Computed values

Calculations on RuSi₇Ge₈ (space group Cm, no. 8) (short dopant–dopant distance) with rMS-RPBEl (remark: doubtful: it includes the strain energy of another functional's geometry) yield a defect pairing energy (negative when pairing is favourable) of 0.201 eV.

Calculations on the (1 0 0) surface of ordered Ga₀.₅Al₀.₅N (space group Pca2₁, no. 29) (10.9 Å thick) with MACE-MPA-0 (machine-learned potential) yield a surface formation energy of 1.75 J m⁻².